Calculated properties

α-W$_2$C (P-3m1); LDA (VWN) (remark: doubtful: it includes the strain energy of another functional's geometry); relative total energy (P-31m phase taken as zero) 63.14 meV atom⁻¹
HfCl$_3$ (R-3); DFT (LDA) (remark: doubtful: it includes the strain energy of another functional's geometry); relative total energy (P-31m phase taken as zero) -0.17 meV atom⁻¹